Computed values

We ran TASK on Si on Hf's site near the interface of monoclinic HfO2(001) on amorphous SiO2 (3.9 Å into the monoclinic HfO2 from interface 1, at a site bonded to 7 O) (remark: one site in one model; shallow levels aren't counted; includes a wider rearrangement of the stack) and found that its stable charge state with the Fermi level at the VBM of monoclinic HfO2 is 2 e and its stable charge with the Fermi level at the CBM of monoclinic HfO2 is -2 e.